Calculated properties

compound & symmetry & case & theory & energy of formation [eV per atom] \\
\hline
PdSi$_{39}$ & I-4, #82 & - & r2SCAN & 0.03 \\
ScAg4 & I4/m & - & r2SCAN+rVV10 & -0.19 \\
Pt$_{5}$AgP & P4/mmm, #123 & - & r2SCAN+rVV10 & -0.22 \\
ZnTeO$_{4}$ & P2$_{1}$/c, #14 & - & r2SCAN+rVV10 & -1.32 \\
Cu$_{2}$Zn$_{2}$S$_{3}$ & Cm, #8 & - & r2SCAN & -0.60 \\
Y$_{5}$IrPt$_{2}$As$_{2}$ & Cmcm, #63 & NM calculation & r2SCAN+rVV10 & -1.37 \\
MgPtAu & Cmmm, #65 & - & r2SCAN & -0.61 \\
LaRh$_{4}$In$_{4}$ & P4/nmm, #129 & - & r2SCAN & -0.60 \\